{"formula": "AlN", "case": "Ge–Zr defect pair (Ge_Al–Zr_Al), charge 0, atom: Zr with 4 N at 2.01 to 2.14 Å, part of the defect", "xc": "r²SCAN", "Bader charge of Zr (ground state) [e]": 2.24}
{"formula": "clean monoclinic ZrO2(-111) slab", "case": "surface Zr atom (bonded to 6 O, and to O of the adsorbate; 1.4 Å below the adsorbate-free surface's top heavy atom; one of 2 alike) beside reacted EtCOOH (split into C3H5O2 (on Zr) and H (on O)), coverage 0.75 per nm²", "xc": "r²SCAN on r²SCAN+rVV10 geometries", "remark": "other products may be lower", "Bader charge of Zr (ground state) [e]": 2.65, "Bader charge of Zr (with the core hole, counting its charge) [e]": 2.70, "range of the initial-state Zr 3d5/2 shifts over the like atoms (highest less lowest) [eV]": 0.21}
{"formula": "ZrSiO4", "sg": "I41/amd", "case": "P–H defect pair (P_Si–H_i), charge -2", "xc": "r²SCAN", "Bader charge of Zr (one atom 3.3 Å from the defect's centre) [e]": 2.71, "Bader charge of O (one atom 3.4 Å from the defect's centre) [e]": -1.47, "Bader charge of Zr (one atom 4.1 Å from the defect's centre) [e]": 2.68, "Bader charge of O (one atom 4.7 Å from the defect's centre) [e]": -1.44}